With DFT-r2SCAN, we obtain for orthorhombic RbK₃Na₂Li₂Te₄ in Fmm2 an energy of formation of -1.22 eV/atom.

With DFT (LDA), we obtain for orthorhombic Ti₃Ru₃Ir₂PtSn₃ in Imm2 (remark: doubtful: it includes the strain energy of another functional's geometry) an energy of mixing from TiRuIrSn and TiRuPtSn in the I-4m2 structure of -1.595 meV/atom.

Calculations on the (100) facet of tetragonal ScAsS in P4/nmm (film 9.1 angstroms in thickness) with HISS (remark: doubtful) yield a work function of 5.29 eV.

With DFT-HSE06, we obtain for a rhenium atom occupying a copper lattice site (site 2 of 2) in kesterite Cu₂ZnGeTe₄ (substitution level 1/8) a substitution energy of 3.75 eV.

With DFT-PBEsol, we obtain for monoclinic Rb₈Pt₂AsP₃ in Cm a volume of 37.2 Å³/atom.

With PBEsol+SOC, we obtain for triclinic MoRuIr₆Co₄ intermetallic in P1̄ a density of states within about 0.4 eV of the Fermi level of 1.156 states/eV per atom, a largest spin moment on one atom of 0.850 μB and a largest orbital moment on one atom, in size of 0.033 μB.

With HSE06+BSE, we obtain for triclinic RbCdSbBr₃Cl₃ in P1 a binding energy of the lowest direct exciton of 0.919 eV, an energy of the lowest bright exciton of 3.055 eV and a refractive index at 589 nm with excitons of 2.221.

Calculations on the (010) facet of monoclinic silver zinc gallium selenide (AgZnGaSe₃) in Cm (film 10.0 angstroms in thickness) with DFT-HSE06 yield a calculated smallest direct gap of 2.328 eV.